compound & system & theory & remark & result \\
\hline
the reaction Mo(C6H6)(CO)3* → Mo(cyclo[CCHCHCHCHCH])(CO)3* + H* on Mo(110) precovered with 11.4 O per nm² & 1.75 nm² cell & harmonic transition-state theory on optB88-vdW//rev-vdW-DF2 & the same calculation in rev-vdW-DF2 missed its lab check on clean surfaces' barriers; the layer has a lower arrangement that the search missed; the layer rearranges into a higher form than its reference, and a lower one may exist & log10 of the reverse rate constant in s⁻¹ at 300 °C, per site at unit coverages -2.5; decadic logarithm of the reactive sticking coefficient at 300 °C in the absence of blocking by the layer -7.9 \\
SiH$_{2}$OC(CF$_{3}$)(CHC(CF$_{3}$)(O))* → hfac* + SiH$_{2}$* on Rh(111) & hfac: hexafluoroacetylacetonate & harmonic transition-state theory on r2SCAN+rVV10//rev-vdW-DF2 & the same calculation in rev-vdW-DF2 missed its lab check on barriers; a bond is so stretched that an adsorbate may be little more than its pieces; only an estimate, as no saddle converged; the slab's lower magnetic state isn't used; a reactant or product has no intact minimum & log10 of the reverse rate constant in s⁻¹ at 300 °C, per site at unit coverages 2.4 \\
surface reaction Al(CH$_{3}$CH(CH$_{2}$)CH$_{3}$)2(Me-amd)(ads) → Al(CH$_{3}$CH(CH$_{2}$)CH$_{3}$)2(ads) + Me-amd(ads) on CoAl(110) with Al/Co termination & Me-amd: N,N'-dimethylacetamidinate & harmonic transition-state theory on rev-vdW-DF2 & this method missed its lab check on barriers & log10 of the reverse rate constant in s⁻¹ at 300 °C, per site at unit coverages 7.2; log10 of the reactive sticking probability at 300 °C 0.0 \\
the reaction MoO2I2* → MoO2I* + I* on Si-terminated hexagonal MoSi2(10-11) & - & harmonic transition-state theory on r2SCAN+rVV10//rev-vdW-DF2 & the same calculation in rev-vdW-DF2 missed its lab check on barriers; the surface itself rearranges; it probably has a faster way to split & log10 of the reverse rate constant in s⁻¹ at 300 °C, per site at unit coverages 6.9 \\